First-principles data

| Compound | Symmetry | Theory | Result |
|---|---|---|---|
| Yb(SeO3)F | P2_1/c, No. 14 | HSE | calculated bandgap 3.98 eV |
| GeSbSe | C2/m, No. 12 | r2SCAN+rVV10 | K_0 25 GPa |
| CuUCl6 | C2/m, No. 12 | r2SCAN+U+rVV10 | enthalpy of formation -1.61 eV per atom |
| TmNiGa2 | Cmcm, No. 63 | r²SCAN | modulus of elasticity in shear 61.9 GPa; E 156 GPa; Poisson ratio 0.26; crystal density 9.27 g/cm^3; B 107 GPa; universal elastic anisotropy (A_U) 0.69 |